| crystal | space group | functional | energy of mixing from FeTe2 and FeSe2 in the Pnnm structure [meV/atom] |
|---|---|---|---|
| FeTeSe | Pmn2₁, orthorhombic | DFT (PBEsol) | 24.76 |